1. aqueous [Ga(C3H4N2)(OH)(H2O)4]²⁺, octahedral, singlet, ligand bound by 1 ring N, protonated at ring N; ligand, in any protonation state: imidazole: B3LYP-D4/C-PCM with no outer waters Ga–N(ring) distance 1.997 Å, gallium–hydroxide bond length 1.857 Å, min. Ga–water bond length 2.075 Å, longest Ga–O(H2O) bond 2.087 Å